{"compound": "Si(111) with a monolayer of hydrogen (one H bound to each top Si)", "system": "reaction Si-H* + Ti(NMe2)4 → Si-Ti(NMe2)3* + HNMe2 (ligand exchange on a hydrogen-ended surface), simulation box cross-sectional area: 1.15 nm2", "method": "HSE06-D3(BJ)//r2SCAN+rVV10", "remark": "not checked against measurements", "adsorption energy prior to reaction (negative values indicate binding) [eV]": -0.69, "E(separated products) − E(separated reactants) [eV]": -0.26}